| Formula | Symmetry | System | Method | Result |
|---|---|---|---|---|
| RuFe2Al3 | P4/mmm | - | HSE12s | density of states within about 0.4 eV of the Fermi energy 0.285 states/eV per atom; spin polarization near the Fermi level -30.64 %; highest spin magnetic moment among all atomic sites 2.946 μB |
| Mg₆VZnO₈ | P4/mmm | - | PBEsol | density of states within about 0.4 eV of the Fermi energy 0.097 states/eV per atom; spin polarization near the Fermi level 89.39 %; highest spin magnetic moment among all atomic sites 2.265 μB |
| W₃Mo₃Cr₂N₈ | P3m1 | - | r2SCAN | density of states within about 0.4 eV of the Fermi energy 0.493 states/eV per atom; shear modulus (VRH average) 232.1 GPa; VRH-averaged elastic modulus E 576.6 GPa; c11 661.9 GPa; c12 213.9 GPa; c13 206.9 GPa |
| Sc₄ZrZn | P4/mmm | Ag atom occupying a Zn lattice site (AgZn), substituted fraction x = 1/4 | r2SCAN | density of states within about 0.4 eV of the Fermi energy 1.251 states/eV per atom |